Computed values

Calculations on the gas-phase ion-pair formation e⁻ + Al(MeCp)Me → Al(MeCp)⁺ + CH3⁻ + e⁻ with PBE0-D3(BJ)//ωB97X-D3(BJ) (remark: not checked against measurements) yield a thermodynamic threshold energy at 0 K of 8.54 eV.
Calculations on the isolated neutral O–W diatomic system (lowest electronic state found, relative to the separated-atom limit) with scalar-relativistic PBE0 (remark: not checked against measurements) yield an interatomic potential energy U(r) at r = 0.2 Å of 9269.9 eV, an interatomic potential energy U(r) at r = 0.25 Å of 5673.3 eV, an interatomic potential energy U(r) at r = 0.3 Å of 3680.5 eV, an interatomic potential energy U(r) at r = 0.35 Å of 2453.4 eV, an interatomic potential energy U(r) at r = 0.4 Å of 1684.9 eV and an interatomic potential energy U(r) at r = 0.45 Å of 1193.4 eV.
Calculations on a surface Si atom (bonded to O and 2 C, and to O of the adsorbate; 1.2 Å below the adsorbate-free surface's top heavy atom) beside reacted O2 (turned into CH3O2 (with CH3 from the slab, on Si)) on trimethylsilylated α-cristobalite SiO2(101) (2.4 OSiMe3/nm², 2.4 OH/nm²) (adsorbed at an areal density of 0.61/nm²) with HSE06 ΔSCF on r2SCAN+rVV10 geometries (remark: its lab check passed, but had no case like this; one of several forms of this termination; other products may be lower) yield a binding energy Eb of the silicon 2p3/2 level with respect to the vacuum level of the surface without adsorbates (calibrated to one measured line) of 106.68 eV and a ΔEB(Si 2p3/2) relative to the substrate line of -1.18 eV.
Calculations on a Ga atom (bonded to 4 O at 1.80 to 1.89 Å) in a-InGaZnO (In:Ga:Zn = 1:1:4) (pristine, quenched model 3) with HSE06 on r2SCAN geometries (remark: such values missed their lab check; a learned potential made the glass) yield a quadrupole interaction constant C_Q of the ⁷¹Ga nucleus of 11.1 MHz.
With HISS, we obtain for interstitial O in amorphous InGaZnO4 of low density (5.24 g/cm³) (Fermi level at the conduction band minimum, against ½O2) (remark: a learned potential made the glass; not checked against measurements, and a related check on crystals missed) a formation energy standard deviation among defect sites, charge 0 of 0.24 eV and a formation energy standard deviation among defect sites, charge -2 of 0.48 eV.
Calculations on interstitial B in InAl7N8 (Cm) (an ordered alloy, with the pure elements as reservoirs) with r2SCAN with HSE06 band edges (remark: a lower state may be missing; an unsure finite-size correction; not checked against measurements) yield a defect formation enthalpy with the Fermi energy at midgap of 3.04 eV and a favored charge state for the Fermi level at the gap center of 3 e.
Calculations on the reaction AlFI2* → AlI2* + F* on Al-terminated Al3Ta(110) with harmonic transition-state theory on rev-vdW-DF2 (remark: this method missed its lab check on barriers) yield a log10 kf(200 °C) in s⁻¹ of 6.1, a log10 kf(300 °C) in s⁻¹ of 7.3, a log10 kf(400 °C) in s⁻¹ of 8.2, a 300 °C reverse rate constant per site at unit coverages, log10(k/s⁻¹) of 12.5 and a log10 of the reactive sticking probability at 300 °C of 0.0.
With RPBE, we obtain for Cu_5 on TiN(111):NH, with NH in all sites of the next N layer (lowest-energy isomer identified, without surface reaction) (remark: the same calculation in r2SCAN+rVV10 missed its lab check; an idealized termination) an Eb = [n E_adatom/slab − E_cluster/slab − (n − 1) E_slab]/n of 0.70 eV, a binding energy of one atom to the rest of the adsorbed cluster, relative to an isolated adatom (positive if bound) of 1.67 eV, a formation energy per metal atom (reference: bulk metal) of 1.32 eV, an energy released per atom on forming the adsorbed cluster from free gas-phase atoms (positive if exothermic) of 1.72 eV and an energy required to break up into separate 3- and 2-atom clusters on the surface of 1.10 eV.